Formula, Symmetry, System, Method, Remark, Result
CsCl-type AuMg, -, "neutral missing gold atom (v_Au), 32-atom cell", DFT (r2SCAN), -, density of states within about 0.4 eV of the Fermi level 0.268 states/eV per atom
monoclinic WGeSi, "C2/m, monoclinic", -, DFT (r2SCAN), -, density of states within about 0.4 eV of the Fermi level 0.141 states/eV per atom
Pt4Si3Ge, Pm, -, r²SCAN+SOC, -, density of states within about 0.4 eV of the Fermi level 0.239 states/eV per atom
WTiIr2O8, Immm, -, DFT (r2SCAN), -, density of states within about 0.4 eV of the Fermi level 0.274 states/eV per atom
tetragonal CuAl, "P4/mmm, tetragonal", "neutral hydrogen interstitial (H_i), 32-atom cell", DFT (PBEsol), -, density of states within about 0.4 eV of the Fermi level 0.299 states/eV per atom
WMoSi4, P21/m, "neutral Si vacancy (next to 3 Mo, 5 Si and 2 W), 24-atom cell", DFT (PBEsol), -, density of states within about 0.4 eV of the Fermi level 0.383 states/eV per atom
cubic ReV2Al, "Fm-3m, cubic", -, MS2, -, density of states within about 0.4 eV of the Fermi level 1.125 states/eV per atom; energy of mixing from AlRe3 and AlV3 in the Fm-3m structure -107.7 meV/atom
monoclinic Pt2GeSi, "P21/c, monoclinic", -, r²SCAN+rVV10, -, density of states within about 0.4 eV of the Fermi level 0.246 states/eV per atom
orthorhombic WThB4, "Cmmm, orthorhombic", -, r²SCAN+rVV10, -, density of states within about 0.4 eV of the Fermi level 0.301 states/eV per atom
monoclinic Pt2Ni4GeSi5, "Pm, monoclinic", -, DFT (PBE), -, density of states within about 0.4 eV of the Fermi level 0.288 states/eV per atom; energy of mixing from Ni6GeSi5 and Pt6GeSi5 in the Pm structure 21.66 meV/atom
cubic AlRuMnTa, "F-43m, cubic", "substitutional copper on the manganese site (Cu_Mn), 12.5% Cu", DFT (LDA), doubtful, density of states within about 0.4 eV of the Fermi level 0.715 states/eV per atom; spin polarisation near the Fermi level -18.74 %; net spin moment of the cell 2.289 μB
Cd2SSe, R-3m, "neutral Se-on-S antisite, 28-atom cell", DFT (LDA), -, density of states within about 0.4 eV of the Fermi level 0.157 states/eV per atom
trigonal VMoS3Se, "P3m1, trigonal", "neutral missing selenium atom (Va_Se), 24-atom cell", DFT (LDA), -, density of states within about 0.4 eV of the Fermi level 0.492 states/eV per atom; net spin moment of the cell 0.000 μB; largest spin moment on one atom 0.000 μB
trigonal Al3AgNi, "P3m1, trigonal", -, DFT (PBE), -, density of states within about 0.4 eV of the Fermi level 0.220 states/eV per atom; energy of mixing from Ag2Al3 and Ni2Al3 in the P-3m1 structure -11.89 meV/atom
Si8CGe7, Amm2, -, DFT (r2SCAN), -, density of states within about 0.4 eV of the Fermi level 0.048 states/eV per atom
Ta3NbC4, Pm-3m, -, DFT (LDA), -, density of states within about 0.4 eV of the Fermi level 0.334 states/eV per atom